DFT results

r2SCAN+rVV10 gives K$_3$DyY$_2$S$_6$ (No. 12) a formation energy of -2.21 eV/atom.